AlMgKH6 (space group P312) by r2SCAN shifted to the HSE06 gap → refractive index in the long-wavelength limit 1.68, ε∞ 2.81, refractive index at 589 nm 1.71, long-wavelength Δn 0.052, Δn at 589 nm 0.061, Abbe number 28
BiGa (space group Fm-3m) by r2SCAN+rVV10 → plasma frequency 9.90 eV, rms Fermi velocity ⟨v_F²⟩^(1/2) 13.5 ×10⁵ m/s, ρλ 7.01 ×10⁻¹⁶ Ω m²